DFT results

Crystal  Space group  Case  Functional  Remark  Result  measured
Y₃Pt₂CuAl₃  P6̄2m  -  HSE06 hybrid DFT  -  DOS near EF (about ±0.2 eV) 0.477 states/eV per atom  -
orthorhombic tritantalum pentanitride  -  (010) in-plane biaxial strain of +0.75%  HSE06 hybrid DFT  -  theoretical lowest direct bandgap 2.426 eV  -
elpasolite Rb₂KGaF₆  -  -  HSE06 hybrid DFT  -  a-axis length 8.885 Å; density 3.729 g/cm³; average nearest-neighbor distance 2.219 Å  a = 8.807 Å (cubic Fm-3m)
In₂Al₅As₆P  R3m  -  HSE06 hybrid DFT  doubtful: it includes the strain energy of another functional's geometry  E_f -0.54 eV per atom  -